| formula | symmetry | measured | method | theoretical bandgap [eV] |
|---|---|---|---|---|
| Sr$_2$CmTaO$_6$ | P2$_1$ | - | HSE06 | 5.66 |
| Li$_3$CrTcO$_5$ | P1 | - | r²SCAN+rVV10 | 1.19 |
| BiMgO$_2$Br | P2$_1$/m | - | HSE06 | 4.36 |
| mercury(I) tellurite (Hg$_2$TeO$_3$) | Pma2 | - | DD-r²SCANH with spin-orbit coupling | 3.53 |
| silver iodide (AgI) | P3m1 | AgI (phase not stated): band gap = 2.8 eV (direct) | HSEsol | 1.41 |
| BeAlON | Pca2$_1$ | - | HSE06 | 6.35 |
| KTa(AsO$_4$)$_2$ | R$\bar{3}$ | - | r²SCAN | 4.07 |
| Rb2La2Ti3O10 | I4/mmm | - | r²SCAN+rVV10 | 2.44 |